Simulation summary

DD-r²SCAN run on monoclinic hafnium oxide (space group P21/c, no. 14), H_{i}-Sc_{Hf} associate, μ_tot(q = +1) = 1 μB, μ_tot(q = 0) = 0 μB finished: offset ΔQ of the potential energy curve minima for charge states +1 and 0 = 3.48 amu^½ Å, largest atom displacement on changing charge state, +1/0 = 0.17 Å
r²SCAN run on diamond cubic silicon (space group Fd-3m, no. 227), Se_{Si}-Sb_{Si} associate, μ_tot(q = +1) = 0 μB, μ_tot(q = 0) = 1 μB (remark: it has rearranged away from the named sites; depends on the cell's size) finished: offset ΔQ of the potential energy curve minima for charge states +1 and 0 = 0.90 amu^½ Å, largest atom displacement on changing charge state, +1/0 = 0.09 Å
HISS run on IGZO (InGaZnO4) (space group P2/m, no. 10), H_{i}-Sn_{Ga} associate, cation-ordered cell, M = 1 μB at charge +1, M = 0 μB at charge 0, metastable structure in charge state +1 (remark: one charge is never the lowest (negative U); the pair isn't bound at some charges) finished: offset ΔQ of the potential energy curve minima for charge states +1 and 0 = 3.97 amu^½ Å, largest atom displacement on changing charge state, +1/0 = 0.78 Å
r²SCAN run on low quartz (silica), Ir_{Si}, μ_tot(q = +2) = 1 μB, μ_tot(q = +1) = 0 μB (remark: one charge would lose its carrier to a band) finished: offset ΔQ of the potential energy curve minima for charge states +2 and +1 = 3.47 amu^½ Å, largest atom displacement on changing charge state, +2/+1 = 0.31 Å
r²SCAN run on hexagonal gallium nitride, V_{Ga}-Mn_{Ga} associate, μ_tot(q = 0) = 5 μB, μ_tot(q = -1) = 4 μB (remark: the spin is unsure) finished: offset ΔQ of the potential energy curve minima for charge states 0 and -1 = 1.38 amu^½ Å, largest atom displacement on changing charge state, 0/-1 = 0.07 Å
HISS run on α-alumina, Co_{i}, μ_tot(q = +2) = 3 μB, μ_tot(q = +1) = 2 μB finished: offset ΔQ of the potential energy curve minima for charge states +2 and +1 = 1.11 amu^½ Å, largest atom displacement on changing charge state, +2/+1 = 0.08 Å
HISS run on beta-silicon nitride (space group P63/m, no. 176), Hg_{Si}, μ_tot(q = 0) = 2 μB, μ_tot(q = -1) = 1 μB finished: offset ΔQ of the potential energy curve minima for charge states 0 and -1 = 3.16 amu^½ Å, largest atom displacement on changing charge state, 0/-1 = 0.20 Å
DD-r²SCAN run on 4H-silicon carbide, H_{i}-N_{C} associate, at the k site of C, total magnetic moment 1 μ_B for q = +1 and 0 μ_B for q = 0 (remark: one charge is never the lowest (negative U)) finished: offset ΔQ of the potential energy curve minima for charge states +1 and 0 = 1.19 amu^½ Å, largest atom displacement on changing charge state, +1/0 = 0.25 Å
HISS run on zinc-blende SiGe, Y_{Si}, ordered compound, not a random alloy, M_tot(q = 0) = 1 μB, M_tot(q = -1) = 0 μB finished: offset ΔQ of the potential energy curve minima for charge states 0 and -1 = 4.90 amu^½ Å, largest atom displacement on changing charge state, 0/-1 = 0.40 Å